First-principles data

bare Cu(111) surface, MoO2Cl2 adsorbed on a full inhibitor layer of butylphosphonic acid (bound by BuPO3H2 → PC4H10O3* + ½ H2; 5.4 per nm²), 1.48 nm² surface unit cell / r²SCAN+rVV10 (remark: not checked against measurements) / molecular adsorption energy (negative if bound): -0.38 eV